Computed values

We ran SevenNet-0 (machine-learned potential) on Sn₂GeZnO₄ (Pm) (remark: doubtful: it includes the strain energy of another functional's geometry) and found that its energy of mixing from Sn3ZnO4 and Ge3ZnO4 in the Pmm2 structure is 3.619 meV/atom.